First-principles data

Formula & Symmetry & Case & Functional & Transition level above valence band (+1/0) [eV] & Transition level below conduction band (+1/0) [eV] & Transition level above valence band (0/-1) [eV] & Transition level below conduction band (0/-1) [eV] \\
\hline
Ge(SeO3)2 & Pa-3 & interstitial H & HSE06 hybrid DFT & 3.46 & 1.63 & 3.96 & 1.13 \\